First-principles data

Crystal, Symmetry, System, Theory, Remark, Result
Ti2MoRh, Fm-3m, -, HSE06, -, calculated band gap E_g 0.00 eV
Ga5N3PAs, R3m, -, r2SCAN, -, length of lattice vector a 3.473 Å; unit-cell edge length c 43.30 Å; mass density 5.470 g cm⁻³; mean nearest-neighbour (NN) spacing 2.065 Å
rhombohedral Sb2Te3, R-3m, +1.12% shear strain between [1-100] and [0001], HSE06+D3, -, mean nearest-neighbour (NN) spacing 3.013 Å; shortest Te–X distance (X in the first shell) 2.980 Å; longest Te–neighbour distance in the first coordination sphere 3.151 Å
SrPbGe2O6, Fm-3m, -0.75% uniaxial strain along [111], SevenNet-0 (machine-learned potential), -, atomic volume 11.6 Å³/atom
Cs4MgCdPb2, C2/m, -, SOGGA, -, "G_H 5.21 GPa; aggregate Young's modulus Y (VRH) 13.54 GPa; Poisson's ratio (Voigt–Reuss–Hill average) 0.300; speed of sound (longitudinal, polycrystalline) 1.915 km/s; polycrystalline shear wave velocity 1.023 km/s"
Ag2CdGeSe3Te, Cm, -1% uniaxial strain along [100], r2SCAN, -, atomic volume 27.7 Å³/atom
MnPt2Al, Cmmm, +1% biaxial strain in the (010) plane, HSE06, not the ground state, electronic density of states near the Fermi level (within about 0.2 eV) 0.193 states/eV per atom; degree of spin polarisation around E_F 11.54 %; max. atomic spin moment m_s 4.318 μ_B
Ni2AgSn, Amm2, -, SevenNet-0 (machine-learned potential), doubtful: it relaxed to a cell whose proportions differ from the given one's by over 8%, atomic volume 15.3 Å³/atom
CeCu2Pb2, I4/mmm, -, r2SCAN, -, atomic volume 23.0 Å³/atom
CdSiSe, P3m1, at 1 GPa, HSE06, -, electronic density of states near the Fermi level (within about 0.2 eV) 0.286 states/eV per atom; ⟨v_F⟩ 8.982 10⁵ m/s
CdCr2TiO6, R3, -, HSE06, -, max. atomic spin moment m_s 2.633 μ_B
Hf2WV2Se10, P-3m1, -, PBEsol+SOC, -, electronic density of states near the Fermi level (within about 0.4 eV) 0.529 states/eV per atom; max. atomic spin moment m_s 1.252 μ_B; max. abs. orbital moment on a single atom 0.018 μ_B